How well do first-principles methods describe L12 Zr3Al?

### Band gap
| source | value | notes |
|---|---|---|
| WC | 0.00 eV | calculated |
| r2SCAN meta-GGA | 0.00 eV | calculated |
| LAK | 0.00 eV | calculated |
| DFT (PBEsol) | 0.00 eV | calculated |
| r²SCAN+rVV10 | 0.00 eV | calculated |
| DFT (PBE) | 0.00 eV | calculated |
| PBEsol+SOC | 0.00 eV | calculated |
| revPBE | 0.00 eV | calculated |
| AM05 | 0.00 eV | calculated |
| DFT-LDA | 0.00 eV | calculated |
| PBE+SOC | 0.00 eV | calculated |
| BLYP | 0.00 eV | calculated |
| LDA (VWN) | 0.00 eV | calculated |
| lab | 0 eV | a metal, no gap |

### Superconducting temperature
| source | value | notes |
|---|---|---|
| r2SCAN meta-GGA | 0.67 K | calculated |
| isotropic Eliashberg theory in PBEsol | 0.4 K | calculated |
| r²SCAN, by Allen and Dynes formula | 0.76 K | calculated |
| r²SCAN, by McMillan's formula | 0.75 K | calculated |
| isotropic Eliashberg theory in r²SCAN | 0.7 K | calculated |
| anisotropic Eliashberg theory in r²SCAN | 0.7 K | calculated |
| anisotropic Eliashberg theory in PBEsol | 0.4 K | calculated |
| lab | 0.72 K | Cu3Au type |